Computed values

compound	space group	system	method	remark	surface energy per unit area [J m⁻²]
La$_{3}$ScO$_{6}$	Amm2	(010) surface, slab thickness = 4.7 Å	DFT-r2SCAN	doubtful: the cell's symmetry or starting geometry may have kept it from a lower structure	2.03
BaAg	Pnma	(010) surface, slab thickness = 9.7 Å	SOGGA	doubtful: it includes the strain energy of another functional's geometry	0.55
Mg2Zn3S4Se	Imm2	(010) surface, 7.8 Å film	BLYP	doubtful: it includes the strain energy of another functional's geometry	0.43
Rb$_{2}$TiF$_{5}$	Immm	(010) surface, slab thickness = 12.6 Å	DFT-PBEsol	-	0.44
MgCd$_{2}$Se$_{2}$Te	P3m1	(11$\bar{2}$0) surface, slab thickness = 6.6 Å	WC	doubtful: it includes the strain energy of another functional's geometry	0.40
Co$_{2}$AuCu$_{3}$Sn$_{6}$	P312	(11$\bar{2}$0) surface, slab thickness = 3.5 Å	DFT-PBEsol	-	1.01
RbGeO$_{6}$I	P312	(11$\bar{2}$0) surface, slab thickness = 10.1 Å	DFT-HSE06	-	0.81
Sr3Au4Al2	C2/m	(010) surface, 4.6 Å film	DFT-PBEsol	-	0.87
HfIrCoIn	F$\bar{4}$3m	(110) surface, slab thickness = 6.7 Å	PBEsol+SOC	-	1.86
Hf$_{2}$ZrN$_{2}$	R3m	(11$\bar{2}$0) surface, slab thickness = 11.2 Å	HSE12s	doubtful: it includes the strain energy of another functional's geometry	2.37
SrPdSi$_{3}$	I4mm	(100) surface, slab thickness = 4.3 Å	DFT-PBEsol	-	1.06
zinc-blende AlAs	F$\bar{4}$3m	(110) surface, slab thickness = 12.1 Å	DFT-PBEsol	-	0.81
CdHg$_{2}$SeTe$_{2}$	Cmc2$_{1}$	(100) surface, slab thickness = 6.7 Å	DFT-HSE06	doubtful: it includes the strain energy of another functional's geometry	0.12
LiCrGe$_{2}$O$_{6}$	C2/c	(001) surface, slab thickness = 10.2 Å	DFT-HSE06	-	1.21
CsBeF$_{3}$	P2$_{1}$2$_{1}$2$_{1}$	(001) surface, slab thickness = 12.9 Å	DFT-HSE06	doubtful: it includes the strain energy of another functional's geometry	0.11
CoPdNi$_{2}$	R3m	(11$\bar{2}$0) surface, slab thickness = 5.1 Å	DFT-HSE06	doubtful: it includes the strain energy of another functional's geometry	1.30
Sc$_{3}$Ag$_{2}$Ga$_{4}$	C2/m	(001) surface, slab thickness = 7.3 Å	DFT-PBEsol	-	1.24
Mg5LaY2	I4/mmm	(100) surface, 13.2 Å film	HISS	doubtful: it includes the strain energy of another functional's geometry	0.99
ZrCr$_{6}$Ge$_{6}$	P6/mmm	(10$\bar{1}$1) surface, slab thickness = 11.5 Å	DFT-HSE06	doubtful: it includes the strain energy of another functional's geometry	1.94
Ga$_{3}$NAsSb	Imm2	(010) surface, slab thickness = 7.8 Å	r2SCAN+SOC	-	0.36
Cu$_{2}$SiSe$_{3}$	Cc	(010) surface, slab thickness = 17.4 Å	DFT-PBEsol	-	0.39
WRh5	P-62m	(10-10) surface, 16.3 Å film	DFT-HSE06	doubtful: it includes the strain energy of another functional's geometry	2.77
Heusler Co2MnGa	Fm-3m	(110) surface, 4.0 Å film	DFT-PBEsol	-	2.42
Li$_{2}$CaGe	Fm$\bar{3}$m	(110) surface, slab thickness = 6.9 Å	MACE-MPA-0 (machine-learned potential)	-	0.71